{"formula": "monoclinic Pt3NiSi4", "sg": "Pm", "case": "As_Si defect (next to 1 Ni, 5 Pt and 2 Si), 12.5% As", "xc": "DFT (PBEsol)", "average DOS within approximately ±0.4 eV of the Fermi level [states/eV per atom]": 0.310}
{"formula": "monoclinic Sn2Pb3S5", "sg": "C2/m", "case": "(010) face, 8.4 Å film", "xc": "hybrid DFT (HSE06)", "calculated energy band gap [eV]": 1.69}
{"formula": "orthorhombic Pt4GeSi3", "sg": "Pmc2_1", "case": "N_i⁰ defect, 32-atom cell, from the pure elements", "xc": "DFT (PBEsol)", "defect formation enthalpy ΔH_f [eV]": 1.70}
{"formula": "elemental silicon", "case": "As_Si defect, 1 in 32", "experimental value": "undoped Si (cubic, Fd-3m): band gap = 1.11 eV", "xc": "revPBE", "calculated largest energy gap near the Fermi level [eV]": 0.556, "calculated energy separation between the highest filled and lowest empty states [eV]": 0.000}
{"formula": "orthorhombic copper germanium selenide", "case": "(100) face, 6.0 Å film", "xc": "PBE+D3(BJ)", "remark": "doubtful", "work function [eV]": 5.10}
{"formula": "monoclinic In2TeSe", "sg": "Cm", "case": "nanosheet, 1 layer", "xc": "PET-OMat-S+D3(BJ) (machine-learned potential)", "formation energy [eV per atom]": -0.31}
{"formula": "VTaC2", "sg": "P4/mmm", "case": "neutral C vacancy (next to 4 Ta and 2 V), 32-atom cell", "xc": "DFT (PBEsol)", "average DOS within approximately ±0.4 eV of the Fermi level [states/eV per atom]": 0.553}
{"formula": "LiNiP2O7", "sg": "C2", "case": "neutral Li-on-P antisite, 33-atom cell", "xc": "DFT (PBEsol)", "average DOS within approximately ±0.4 eV of the Fermi level [states/eV per atom]": 0.292, "spin polarization around the Fermi energy [%]": -44.95, "net spin magnetisation per cell [μ_B]": 5.002, "largest on-site spin moment [μ_B]": 1.011}